Simulation summary

Compound	Space group	Case	Functional	Remark	Result
hexagonal LaCuPb	P63mc, no. 186	+1.5% biaxial strain parallel to (10-10)	r²SCAN+SOC	-	DOS within ~0.2 eV of E_F 0.210 states/eV per atom
orthorhombic Sn2Si3	Imma, no. 74	at the lattice parameters of Ge2Si3	TM	-	DOS within ~0.2 eV of E_F 0.090 states/eV per atom
rhombohedral Zr5Zn2C3	R-3m, no. 166	-	optB86b-vdW	-	DOS within ~0.2 eV of E_F 0.627 states/eV per atom
SrCuMnGe2	I-4m2	-	vdW-DF	-	DOS within ~0.2 eV of E_F 0.497 states/eV per atom; spin polarization near the Fermi level -5.45 %; largest local magnetic moment (spin contribution) 3.254 Bohr magnetons
trigonal CdSnS	P3m1, no. 156	+1.2% biaxial strain parallel to (0001)	HSE12s	-	DOS within ~0.2 eV of E_F 0.283 states/eV per atom; Fermi velocity averaged over the Fermi surface 7.495 10⁵ m/s
YTiF6	Fm-3m	-	WC	-	DOS within ~0.2 eV of E_F 0.897 states/eV per atom; spin polarization near the Fermi level 100 %; largest local magnetic moment (spin contribution) 0.799 Bohr magnetons
PtCu	Pm-3m	-	PBEsol	-	DOS within ~0.2 eV of E_F 1.248 states/eV per atom; Fermi velocity averaged over the Fermi surface 2.895 10⁵ m/s
monoclinic InAlPSb	P21/m, no. 11	+1% biaxial strain parallel to (001)	HSE12s	-	DOS within ~0.2 eV of E_F 0.236 states/eV per atom; strain energy 1.324 meV per atom; average of the two in-plane principal stresses (tension taken as positive) 0.897 GPa
rhombohedral VZrCN	R3m, no. 160	-	r²SCAN	-	DOS within ~0.2 eV of E_F 0.440 states/eV per atom; Fermi velocity averaged over the Fermi surface 4.074 10⁵ m/s
tetragonal ZrTa2Si2	P4/mbm, no. 127	-	WC	-	DOS within ~0.2 eV of E_F 0.250 states/eV per atom
monoclinic Ge3Si3C2	Pm, no. 6	+1.5% biaxial strain parallel to (001)	GFN1-xTB (tight binding)	-	DOS within ~0.2 eV of E_F 0.140 states/eV per atom; strain energy 3.377 meV per atom; average of the two in-plane principal stresses (tension taken as positive) 2.038 GPa
tetragonal W3Mo3Pt2	P-4m2, no. 115	-1.2% biaxial strain parallel to (001)	r²SCAN	-	DOS within ~0.2 eV of E_F 0.750 states/eV per atom; strain energy 4.132 meV per atom; average of the two in-plane principal stresses (tension taken as positive) -3.291 GPa
monoclinic Au3POSe3	Cm, no. 8	-	PBEsol	-	DOS within ~0.2 eV of E_F 0.137 states/eV per atom
ZrTaSTe3	P3m1	-	HSEsol	-	DOS within ~0.2 eV of E_F 0.502 states/eV per atom
hexagonal Ni3N (nickel nitride)	P6322, no. 182	+3% (10-10) biaxial strain, out-of-plane dimension fixed	HSE06	-	DOS within ~0.2 eV of E_F 0.373 states/eV per atom; strain energy 22.61 meV per atom; average of the two in-plane principal stresses (tension taken as positive) 11.51 GPa
trigonal TiMoReTe6	P3m1, no. 156	-	HSE06	doubtful	DOS within ~0.2 eV of E_F 0.237 states/eV per atom
orthorhombic Fe4PtPdNi2	Cmmm, no. 65	-	r²SCAN+rVV10	-	DOS within ~0.2 eV of E_F 0.618 states/eV per atom; spin polarization near the Fermi level -55.61 %; shear modulus (VRH average) 79.00 GPa; modulus of elasticity (Hill average) 209.6 GPa; largest local magnetic moment (spin contribution) 3.116 Bohr magnetons; orbital moment m_orb of the most strongly magnetic element 0.052 Bohr magnetons
tetragonal NiAgGa4	P4/mmm, no. 123	-1% [001] uniaxial strain	PBEsol	-	DOS within ~0.2 eV of E_F 0.344 states/eV per atom; σ (uniaxial, tension positive) -0.434 GPa
tetragonal Sc2ZrIn	P4/mmm, no. 123	-	LAK	-	DOS within ~0.2 eV of E_F 0.855 states/eV per atom; Fermi velocity averaged over the Fermi surface 3.470 10⁵ m/s
hexagonal Ti2PtCuAl2	P-6m2, no. 187	-	optB86b-vdW	-	DOS within ~0.2 eV of E_F 0.872 states/eV per atom
A15 Ta3Au	-	-1.2% [110] uniaxial strain	r²SCAN	-	DOS within ~0.2 eV of E_F 1.370 states/eV per atom; strain energy 1.098 meV per atom; σ (uniaxial, tension positive) -1.817 GPa
Ta3W	Immm	+5.4% shear strain between [100] and [010]	PBEsol	-	DOS within ~0.2 eV of E_F 0.915 states/eV per atom; Fermi velocity averaged over the Fermi surface 4.976 10⁵ m/s; strain energy 9.556 meV per atom; shear stress σ_s 3.425 GPa
NaBe4Sb3	R-3m	-	PBEsol	-	DOS within ~0.2 eV of E_F 0.124 states/eV per atom
HfNb4	C2/m	-	vdW-DF-cx	-	DOS within ~0.2 eV of E_F 1.417 states/eV per atom
rhombohedral Sn2SiGe2	R3m, no. 160	+2.4% (0001) biaxial strain, out-of-plane dimension fixed	r²SCAN	-	DOS within ~0.2 eV of E_F 0.063 states/eV per atom; strain energy 12.41 meV per atom; average of the two in-plane principal stresses (tension taken as positive) 3.048 GPa
tetragonal Pd3Al	I4/mmm, no. 139	-	PBEsol	-	DOS within ~0.2 eV of E_F 0.493 states/eV per atom; Fermi velocity averaged over the Fermi surface 5.014 10⁵ m/s; shear modulus (VRH average) 47.31 GPa; modulus of elasticity (Hill average) 131.1 GPa; c11 213.6 GPa; c12 176.5 GPa
monoclinic ZrSeTe	C2/m, no. 12	+1.6% [010] uniaxial strain	LDA	-	DOS within ~0.2 eV of E_F 0.139 states/eV per atom
trigonal FeCoSe	P-3m1, no. 164	-	SOGGA	-	DOS within ~0.2 eV of E_F 1.056 states/eV per atom; spin polarization near the Fermi level -27.83 %; largest local magnetic moment (spin contribution) 2.555 Bohr magnetons
monoclinic Ta9Ir	C2/m, no. 12	+2% [010] uniaxial strain, lateral dimensions fixed	PBEsol	-	DOS within ~0.2 eV of E_F 0.908 states/eV per atom; strain energy 6.479 meV per atom; σ (uniaxial, tension positive) 6.073 GPa
rhombohedral RbNiF6	R-3m, no. 166	-	LDA	-	DOS within ~0.2 eV of E_F 0.838 states/eV per atom; spin polarization near the Fermi level -73.80 %; largest local magnetic moment (spin contribution) 0.371 Bohr magnetons
Co2AgCu2In	P-6m2	-	PBEsol+SOC	-	DOS within ~0.2 eV of E_F 1.195 states/eV per atom; largest local magnetic moment (spin contribution) 1.438 Bohr magnetons; highest atom-resolved orbital moment m_L in absolute value 0.170 Bohr magnetons
tetragonal SrCd2InGe	I4mm, no. 107	-	PBEsol+D3(BJ)	-	DOS within ~0.2 eV of E_F 0.232 states/eV per atom